Computed values

According to r²SCAN+rVV10, the reaction Si-H* + Ru(EtCp)2 → Si-Ru(EtCp)* + EtCpH (Ru(EtCp)2 = bis(ethylcyclopentadienyl)ruthenium) on H-terminated Si0.5Ge0.5(100)-(2×1) (one H per dimer atom) (lateral cell area: 1.22 nm²) (remark: one random arrangement of the alloy) has a Ru-Si distance of the bond formed in the reaction, in the product geometry of 2.23 Å.